Computed values

HSE run on GaCrSe2 [R-3m, rhombohedral] finished: calculated electronic band gap = 0.0 eV
r²SCANh run on cubic PbZrO3 [Pm-3m] finished: calculated electronic band gap = 3.5 eV
HSE run on La2ZrSe5 [Pnma, orthorhombic] finished: calculated electronic band gap = 1.4 eV
DD-RSH-CAM with spin-orbit coupling run on Cs2Rb2Te3S3 [P1, triclinic] finished: calculated electronic band gap = 2.2 eV